Formula	Symmetry	Method	Logarithmic volume derivative of the magnetic moment	Hydrostatic bulk modulus [GPa]
Ni4Rh3Ir	C2/m	r2SCAN	2.12	230